Computed values

formula, system, method, remark, E(TS) − E(adsorbed reactants) [eV], energy of the transition state with respect to the infinitely separated reactants [eV], back-reaction barrier from the surface-bound products [eV], "largest energy rise from any state to any later state along the reaction coordinate, including product desorption [eV]"
β-phase Si3N4(0001) at coverages of 6.0 NH2 nm⁻² and 6.0 NH nm⁻², "reaction N-Ti(NMe2)3* + NH3 + NH3 → N-Ti(NH2)(NMe2)2* + HNMe2 + NH3 (co-reactant's ligand exchange; following N-H* + Ti(NMe2)4 → N-Ti(NMe2)3* + HNMe2; the grafted Ti is bonded to one NH of the surface), simulation box cross-sectional area: 1.50 nm2", HSE06-D3(BJ)//r2SCAN+rVV10 with a CCSD(T) cluster correction, r2SCAN+rVV10 missed its lab check on barriers, 1.00, 0.32, 0.62, 1.00